With DFT-HSE06, we obtain for CdIn$_{4}$P$_{4}$Se (#160) ([1$\bar{1}$00]–[11$\bar{2}$0] shear strain: +1.2%) a lowest Γ-point phonon frequency excluding acoustic modes (imaginary reported as negative) of 34.28 cm⁻¹.
With rVV10, we obtain for NaAcSbH (#187) (+1% uniaxial deformation along [0001]) a lowest Γ-point phonon frequency excluding acoustic modes (imaginary reported as negative) of 61.41 cm⁻¹.